First-principles data

With r2SCAN, we obtain for an In atom (bonded to 5 O; 2.79 Å from the defect) at interstitial H (charge -1; as a hydroxyl; nearest metals In at 2.7 Å, In at 2.8 Å, Ga at 3.2 Å, In at 3.5 Å and Zn at 3.5 Å) in a-InGaZnO4 cooled at a rate of 270 × 10¹² K/s (remark: not checked against measurements; a learned potential made the glass; it may ionize in a larger cell; metals trap two of the electrons, and in HSE06 such forms are almost never as stable as charge +1; without the cell's charged background, about 0.2 eV higher per unit of positive charge; with the core hole its sign may differ) an initial-state contribution to the In 1s binding energy shift from the average over In atoms in the defect-free film of -0.18 eV and an In 1s binding energy shift in the initial-state approximation, relative to the same atom without the defect of 0.24 eV.